First-principles data

With PBE, we obtain for Si$_{2}$ON$_{2}$ (disilicon dinitride oxide) in #36 a calculated density of 2.73 g/cm^3, a ΔE vs. competing phases of -29 meV per atom and a cohesive energy of 6.17 eV atom⁻¹. Experiment gives it a density of 2.81 g/cm³ (orthorhombic, theoretical (full) density).
Calculations on Re$_{2}$Ru$_{5}$B$_{13}$ in #187 with r²SCAN yield a formation enthalpy of -0.38 eV atom⁻¹.
With r²SCAN, we obtain for YScS3 in Fddd a mean atomic volume of 23.9 A^3/atom.
With PBE, we obtain for Lu$_{2}$TiO$_{5}$ in #11 a mean atomic volume of 13.1 A^3/atom.